Calculated properties

Mg<sub>4</sub>ZrSnO<sub>8</sub> [P2/m]
functional: GGA-PBEsol
mean electronic dielectric constant ε<sub>∞</sub>: 3.761
mean long-wavelength refractive index: 1.939